DFT results

HSE06 hybrid DFT run on GaAl₂PAs₂ in Immm finished: calculated band gap Eg = 0.00 eV